Computed values

Formula	Space group	Case	Theory	Remark	Result
diamond cubic Si	Fd-3m	interstitial F, charge +1, C2 symmetry	RPBE at r2SCAN's lattice	-	mean F–Si distance over 2 neighbors of the defect F atom in a 64-site cell with one k-point 1.779 Å
amorphous In-Ga-Zn oxide (In:Ga:Zn = 2:1:1)	-	mean spectrum of 32 random O atoms, defect-free, 1 eV broadening, energy scale calibrated to ZnO's measured peak	LAK with a full core hole on r2SCAN geometries	such values missed their lab check; a learned potential made the glass	onset energy of the oxygen K-edge NEXAFS spectrum at the 0.25 Mb level 531.63 eV; absorption-weighted mean photon energy ⟨E⟩ at the O K edge from 528 to 548 eV 538.40 eV; position of the 1st of 2 absorption peaks at the O K edge 533.6 eV; energy of the 2nd of 2 maxima in the oxygen K-edge X-ray absorption spectrum 537.7 eV